Simulation summary

Al<sub>2</sub>CO in P-4m2, +2% biaxial strain in the (001) plane, other dimensions held by DFT (PBEsol) -> E(ε) − E(0) 10.49 meV per atom, mean in-plane stress σ<sub>∥</sub> (positive = tensile) 7.494 GPa
AcCuOTe in P4/nmm, +2% biaxial strain in the (001) plane by DFT (PBEsol) -> E(ε) − E(0) 5.936 meV per atom, mean in-plane stress σ<sub>∥</sub> (positive = tensile) 2.238 GPa